[r2SCAN] amorphous phase of InGaZnO4 (270 K/ps quench), Ga atom (bonded to 4 O at 1.82 to 1.89 Å) (the 3rd highest in coupling of 3 such), defect-free, quenched sample 6 (remark: such values missed their lab check; a learned potential made the glass): ⁷¹Ga QCC (C_Q) = 10.8 MHz, electric field gradient asymmetry parameter = 0.30